First-principles data

| Formula | Symmetry | Method | Result |
|---|---|---|---|
| AgLa2O3H | Immm | WC | E_form -2.12 eV/atom |
| LaRhH6 | R-3m | r2SCAN+SOC | calculated lowest direct band-gap energy E_dir 2.702 eV |